First-principles data

tetragonal ordered Hf0.5Zr1.5Au [No. 99] | r2SCAN | second-order elastic constant C11: 198 GPa | second-order elastic constant C12: 80.8 GPa | second-order elastic constant C13: 111 GPa | second-order elastic constant C33: 167 GPa | second-order elastic constant C44: 70.5 GPa | second-order elastic constant C66: 42.7 GPa